gold gallium iodide AuGaI₄ [No. 12], at p = 3 GPa
functional: vdW-DF-cx
theoretical direct gap E_g,dir: 0.376 eV

ordered In₀.₅Ga₀.₅AlS₃ [No. 146]
functional: HSE06@PBE
theoretical direct gap E_g,dir: 2.381 eV